Simulation summary

BiLiOS in #129 by vdW-DF-cx (remark: without LO-TO splitting) => highest optical phonon frequency at Γ 494 cm⁻¹
HgGeNP in #187 by rev-vdW-DF2 => mean atomic volume 19.2 A^3/atom
BiAsSe2Te in R3m by PBE+D3(BJ) => me* 0.12 m_0
Si2CO6 in #5 by GW (G0W0 from PBE) => calculated energy band gap 9.40 eV
ZrReS4 in #187 by PBE+D3(BJ) => ρ 5.830 g/cc, average nearest-neighbour interatomic distance 2.474 Å, a-axis lattice constant 3.373 Å, unit cell dimension c 11.73 Å, mean bond length between the Zr site and its 6 nearest neighbours 2.532 Å
In3GaSe4, sheet, +4.8% uniaxial strain in its plane, at right angles to a shortest lattice vector by HSE06@PBE => ionization potential (IP) 6.27 eV
Ta3Mo3N4 in P4mm by r2SCAN => density of states within about 0.2 eV of the Fermi energy 0.304 states/eV per atom
Hf3SnS8 in #121 by PBE => formation energy per atom -1.13 eV/atom